| compound | space group | case | theory | result |
|---|---|---|---|---|
| Al2BeS4 | Fd-3m | - | G0W0@r2SCAN, with spin-orbit coupling where it matters, at 300 K | density-of-states mass of the holes by G0W0 4.71 mₑ |
| Ga8Ni9Mg2 | R-3m | - | r2SCAN | net moment 0.00 μB/atom |
| FeN | F-43m | (110) surface | r2SCAN | surface energy 1.71 J/m2 |
| Ga2GeAs | P-4m2 | - | r2SCAN | root-mean-square Fermi velocity 8.21 10⁵ m/s; plasma frequency along a 5.00 eV; plasma frequency along b 5.00 eV; plasma frequency along c 3.01 eV |
| Zn2MgO3 | P3m1 | - | r2SCAN | volume 11.8 Å³/atom |
| Hf6AlN4 | R-3m | - | PBEsol | shear modulus 118 GPa; Young's modulus 296 GPa |
| Al3Mg2Si5(101) surface | P4/mmm | - | r2SCAN | work function 4.05 eV |
| Sn5Au6 | C2/c | - | r2SCAN | root-mean-square Fermi velocity 7.20 10⁵ m/s; plasma frequency along a 4.33 eV; plasma frequency along b 4.70 eV; plasma frequency along c 4.65 eV |
| Bi2O2ICl | P4mm | - | ensemble Monte Carlo (on r2SCAN's valleys corrected by HSE06) | fall of the electrons' velocity between the field of its maximum and twice that field 36 %; maximum drift velocity of electrons 1.15 10⁷ cm/s; field at which electrons reach 90% of their maximum velocity 200 kV/cm; electron mobility along the field by Monte Carlo 66 cm²/(V s); field at the electrons' peak velocity 260 kV/cm; mean energy of electrons at 300 kV/cm 0.346 eV |
| Ti3GeN2 | P63/mmc | - | r2SCAN | phonon-limited resistivity at 300 K along the best direction 41.05 μΩ cm |
| ZnMgCl4 | P21/c | - | r2SCAN | density 2.69 g/cm³; energy above competing phases 34 meV/atom; cohesive energy 3.13 eV/atom |
| Zr2Mg | R-3m | - | r2SCAN | phonon-limited resistivity at 300 K 57.8 μΩ cm |
| Sc3SiS2(150) surface | Immm | - | r2SCAN | surface energy 0.87 J/m2 |
| Sn3Ba5(112) surface | I4/mcm | - | r2SCAN | ionization energy 1.97 eV |
| SnPd5Ge2 | I4/mcm | wavelength: 1240, thickness: 10 | r2SCAN | yellowness b* 12; chroma C* 12; share of sunlight that a flat surface absorbs 42 %; transmittance of daylight through a film 10 nm thick 27 %; width of the hyperbolic range of photon energy 0.00 eV; contrast of the reflectance between polarisations at 1240 nm 12 points |
| NbTa3Ca4N8 | R-3m | - | r2SCAN | net moment 0.00 μB/atom |
| YAg3In2 | P-3m1 | - | r2SCAN | volume 21.2 Å³/atom |
| Cu2GeO3 | Cm | non-spin-polarized | HSE06 | computed band gap 1.88 eV |
| CuTe2 | P-3m1 | - | r2SCAN+rVV10 | net moment 0.00 μB/atom |
| Nb3TaTi8Ga4Sc4Sb4O48 | Cm | - | r2SCAN | bulk modulus 199 GPa |
| alpha-BeH2 | - | - | r2SCAN | lattice thermal conductivity along a at 300 K by the Boltzmann equation in r2SCAN 15.25 W/(m K); lattice thermal conductivity along b at 300 K by the Boltzmann equation in r2SCAN 11.18 W/(m K); lattice thermal conductivity along c at 300 K by the Boltzmann equation in r2SCAN 16.98 W/(m K); free path beyond which half of the heat is carried at 300 K by the Boltzmann equation in r2SCAN 26.7 nm; mean lattice thermal conductivity with one isotope of each element at 300 K by the Boltzmann equation in r2SCAN 14.47 W/(m K); share of the heat-carrying phonons' scattering that is by four-phonon collisions at 300 K by the Boltzmann equation in r2SCAN 36.5 % |
| Cs2CuTaSe4 | Fddd | temperature: 300 | Boltzmann equation in the hybrid HSE06 | mean lattice thermal conductivity at 300 K by the Boltzmann equation in HSE06 0.36 W/(m K); lattice thermal conductivity in its worst direction at 300 K by the Boltzmann equation in HSE06 0.17 W/(m K); ratio of the best direction's lattice thermal conductivity to the worst's at 300 K by the Boltzmann equation in HSE06 4.19; mean width of the phonons, as a share of their frequency, in HSE06 at 300 K 6.9 %; share of the lattice thermal conductivity that is tunnelling between modes in HSE06 at 300 K 29 % |
| AuKS | I4/mmm | - | r2SCAN+rVV10 | computed band gap 1.46 eV |
| SrSnSe2 | R-3m | - | r2SCAN+rVV10, without spin-orbit coupling | mean electron mass 0.27 m_e |
| VOF3 | I41/a | temperature: 300 | r2SCAN | lattice thermal conductivity along c at 300 K by the Boltzmann equation in r2SCAN 0.51 W/(m K) |
| AlNaK2H2F4 | I4/mmm | - | HSE06 | computed least direct gap 7.57 eV |
| Be5Ba(10-10) surface | P6/mmm | - | PBEsol | surface energy 0.50 J/m2 |
| KO2 | Immm | - | HSE06+D3 | largest atomic moment 0.31 μB; magnetisation 0.00 T; lead of parallel spins over the best other order -1 meV per magnetic atom |
| Ag2GeTeSe2 | Cmc21 | - | r2SCAN | density 5.75 g/cm³; energy above competing phases 26 meV/atom; cohesive energy 3.01 eV/atom |
| Ir2AlO6 | Pbcn | - | r2SCAN | density 9.38 g/cm³; energy above competing phases 118 meV/atom; cohesive energy 5.34 eV/atom; states at Fermi level 0.38 per eV per atom |
| As2Te2Se | P21/c | - | r2SCAN+rVV10 | density 5.46 g/cm³; energy above competing phases 43 meV/atom; cohesive energy 2.77 eV/atom |
| AuSbS2 | P21/c | - | r2SCAN | density 5.56 g/cm³; energy above competing phases 31 meV/atom; cohesive energy 3.17 eV/atom |